First-principles data

SrTiV2O8 (space group C2/m) / r2SCAN meta-GGA / volume 14 Å³ per atom
SnTi2Se6 (space group C2/m) / HSE06+D3(BJ) / calculated band gap 0.5 eV
Ge4Si5C3 (space group P3m1), under biaxial strain of +1.6% in the (0001) plane / r2SCAN meta-GGA / calculated band gap 0.0 eV
PbSnS2 (space group Amm2), under biaxial strain of +0.5% in the (001) plane / r2SCAN+rVV10 / calculated smallest direct gap 1.134 eV
Zr3HfO8 (space group Pmm2), strained +4.5% in shear between [100] and [010] / r2SCAN meta-GGA / mean electron effective mass 0.84 electron masses
BaTi2InO6 (space group Cm), same cell size and shape as BaTi2AlO6 / AM05 / density of states within about 0.2 eV of the Fermi level 0.284 states/eV per atom / spin polarisation near the Fermi level 56.19 % / largest spin moment on one atom 0.509 μB
Hg3CdS2Se2 (space group Cmm2) / r2SCAN meta-GGA / volume 28 Å³ per atom
Co2Pd3Pt4 (space group C2/m), same cell size and shape as Co2Pd3Ni4 / PBEsol+DMFT / calculated band gap 0.0 eV
WMoRu2 (space group P4/mmm) / DFT (PBEsol) / formation energy 0.1 eV per atom
HfNbCS (space group P-3m1) / HSE06 hybrid DFT / density of states within about 0.4 eV of the Fermi level 0.253 states/eV per atom
Zn2Si2P3As (space group C2) / HSE06 hybrid DFT / calculated band gap 1.9 eV
Co3Al2B2 (space group Cmmm) / MACE-MPA-0 (machine-learned potential) / formation energy -0.4 eV per atom